{"compound": "AcCo2Ni3", "space_group": "Pmma", "method": "r2SCAN", "incompressibility [GPa]": 110}
{"compound": "PdTl", "space_group": "P2_13", "method": "r2SCAN", "incompressibility [GPa]": 91}